Computed values

Ir(111) (clean surface), ordered monolayer of the thiol C12H10S (R-SH → RS* + ½ H2, R = biphenyl-4-yl), packing density 4.49 molecules/nm², 2 per supercell
functional: optB88-vdW on rev-vdW-DF2 geometries
remark: not checked against measurements; noisy by about 0.05 eV
bare-substrate work function: 5.77 eV

Al(111) (clean surface), ordered monolayer of the carboxylic acid C13H23F3O2 (R-COOH → RCOO* + ½ H2, R = 12,12,12-trifluorododecyl), packing density 3.63 molecules/nm², 1 per supercell
functional: optB88-vdW on rev-vdW-DF2 geometries
remark: not checked against measurements; noisy by about 0.05 eV
bare-substrate work function: 4.23 eV

bare β-Mo2N-type tetragonal W2N(001), ordered monolayer of the amine C12H27N (R-NH2 → RNH2*, R = dodecyl), packing density 5.46 molecules/nm², 1 per supercell
functional: rev-vdW-DF2
remark: not checked against measurements
bare-substrate work function: 4.23 eV

Cu(110) (clean surface), ordered monolayer of the carboxylic acid C13H26O2 (R-COOH → RCOO* + ½ H2, R = dodecyl), packing density 5.58 molecules/nm², 1 per supercell
functional: optB88-vdW on rev-vdW-DF2 geometries
remark: not checked against measurements; noisy by about 0.05 eV
bare-substrate work function: 4.76 eV